| compound | symmetry | system | lab value | theory | remark | result |
|---|---|---|---|---|---|---|
| Al$_{6}$AsP$_{2}$Sb$_{3}$ | Cm | -0.8% axial strain in the [001] direction | - | DFT-PBE | - | a-axis lattice constant 7.214 Å; unit cell dimension b 12.54 Å; unit-cell parameter c 7.191 Å; mass density 3.587 g/cm3; average nearest-neighbor distance ⟨d$_{NN}$⟩ 2.479 Å; shortest P–neighbor distance in the first coordination shell 2.389 Å |
| AuAlCl$_{4}$ | C2/m | - | - | PBE+D3(BJ) | - | a-axis lattice constant 11.64 Å; unit cell dimension b 3.451 Å; unit-cell parameter c 7.057 Å; mass density 4.379 g/cm3; average nearest-neighbor distance ⟨d$_{NN}$⟩ 2.393 Å; lattice angle β of the conventional cell 101.9 degrees |
| SrAl$_{2}$HfO$_{6}$ | R32 | - | - | DFT-PBE | - | a-axis lattice constant 5.317 Å; unit-cell parameter c 12.92 Å; mass density 6.553 g/cm3; average nearest-neighbor distance ⟨d$_{NN}$⟩ 1.977 Å |
| Au$_{4}$In$_{3}$Sn | Pmm2 | +3% isotropic strain within the (010) plane | - | DFT-PBE | - | a-axis lattice constant 3.951 Å; unit cell dimension b 4.125 Å; unit-cell parameter c 10.97 Å; mass density 11.62 g/cm3; average nearest-neighbor distance ⟨d$_{NN}$⟩ 2.868 Å; shortest Sn–neighbor distance in the first coordination shell 2.849 Å |
| PdNiSi | P3m1 | - | - | DFT-PBEsol | - | a-axis lattice constant 3.946 Å; unit-cell parameter c 5.616 Å; mass density 8.472 g/cm3; average nearest-neighbor distance ⟨d$_{NN}$⟩ 2.348 Å; shortest Ni–neighbor distance in the first coordination shell 2.225 Å; maximum first-shell bond length around nickel 2.965 Å |
| WSTe | R3m | at 2 gigapascals | - | PBE+D3(BJ) | - | a-axis lattice constant 3.304 Å; unit-cell parameter c 18.75 Å; mass density 9.653 g/cm3; average nearest-neighbor distance ⟨d$_{NN}$⟩ 2.515 Å; avg. NN distance at the W site (6 neighbors) 2.564 Å |
| Hf$_{3}$N$_{4}$ | Fd$\bar{3}$m | - | Hf3N4 (cubic (c-Hf3N4), I-43d): density 13.06 g/cm³ | DFT-PBEsol | - | a-axis lattice constant 9.004 Å; mass density 10.76 g/cm3; average nearest-neighbor distance ⟨d$_{NN}$⟩ 2.103 Å |
| GeTiO$_{3}$ | R$\bar{3}$ | - | - | rev-vdW-DF2 | - | a-axis lattice constant 5.011 Å; unit-cell parameter c 19.52 Å; mass density 3.955 g/cm3; average nearest-neighbor distance ⟨d$_{NN}$⟩ 1.927 Å; shortest O–neighbor distance in the first coordination shell 1.915 Å; maximum first-shell bond length around oxygen 2.020 Å |
| YSc$_{2}$Al$_{3}$N$_{6}$ | C2/m | - | - | DFT-PBEsol | - | a-axis lattice constant 5.285 Å; unit cell dimension b 9.431 Å; unit-cell parameter c 5.261 Å; mass density 4.551 g/cm3; average nearest-neighbor distance ⟨d$_{NN}$⟩ 2.049 Å; lattice angle β of the conventional cell 106.9 degrees |
| sphalerite (ZnS) | - | +0.5% isotropic strain within the (111) plane | unstrained ZnS (cubic, F-43m): a = 5.41 Å (300 K); unstrained ZnS (sphalerite, F-43m): density 4.102 g/cm³ (293 K) | DFT-r2SCAN | - | a-axis lattice constant 5.399 Å; mass density 4.112 g/cm3; average nearest-neighbor distance ⟨d$_{NN}$⟩ 2.335 Å; shortest Zn–neighbor distance in the first coordination shell 2.335 Å; maximum first-shell bond length around zinc 2.339 Å; ε$_{zz}$ (z normal to the (111) plane) -0.319 % |
| 4H-BaSrMn$_{2}$O$_{6}$ | - | +1% isotropic strain within the (0001) plane | - | DFT-PBEsol | not the ground state | a-axis lattice constant 5.603 Å; unit-cell parameter c 9.058 Å; mass density 5.809 g/cm3; average nearest-neighbor distance ⟨d$_{NN}$⟩ 2.084 Å; shortest O–neighbor distance in the first coordination shell 1.904 Å; maximum first-shell bond length around oxygen 1.910 Å |
| layered LiTiO$_{2}$ | - | -1.6% axial strain in the [1$\bar{1}$00] direction | unstrained LiTiO2 (Fm-3m): density 3.8 g/cm³ (powder, cubic, disordered Li and Ti) | DFT-PBEsol | - | a-axis lattice constant 2.846 Å; unit-cell parameter c 14.86 Å; mass density 4.107 g/cm3; average nearest-neighbor distance ⟨d$_{NN}$⟩ 2.041 Å; shortest O–neighbor distance in the first coordination shell 2.030 Å; maximum first-shell bond length around oxygen 2.105 Å |
| K$_{2}$MgHfO$_{4}$ | C2/m | -1% axial strain in the [001] direction | - | DFT-PBEsol | - | a-axis lattice constant 12.25 Å; unit cell dimension b 3.202 Å; unit-cell parameter c 5.477 Å; mass density 5.389 g/cm3; average nearest-neighbor distance ⟨d$_{NN}$⟩ 2.239 Å; shortest K–neighbor distance in the first coordination shell 2.663 Å |
| Ba$_{2}$ZrTiO$_{6}$ | P4mm | -1.2% isotropic strain within the (001) plane | - | DFT-PBE | - | a-axis lattice constant 4.102 Å; unit-cell parameter c 8.386 Å; mass density 5.999 g/cm3; average nearest-neighbor distance ⟨d$_{NN}$⟩ 2.177 Å; shortest Zr–neighbor distance in the first coordination shell 2.054 Å; maximum first-shell bond length around zirconium 2.338 Å |
| HfNb3O8 | Cmmm | +1.6% uniaxial strain along [100] | - | DFT-PBEsol | - | a-axis lattice constant 6.934 Å; unit cell dimension b 6.923 Å; unit-cell parameter c 5.980 Å; mass density 6.769 g/cm3; average nearest-neighbor distance ⟨d$_{NN}$⟩ 2.039 Å; shortest Nb–neighbor distance in the first coordination shell 2.023 Å |
| Li$_{4}$Ag$_{2}$ZnGe | R3m | - | - | DFT-PBEsol | - | a-axis lattice constant 4.374 Å; unit-cell parameter c 21.41 Å; mass density 5.358 g/cm3; average nearest-neighbor distance ⟨d$_{NN}$⟩ 2.643 Å |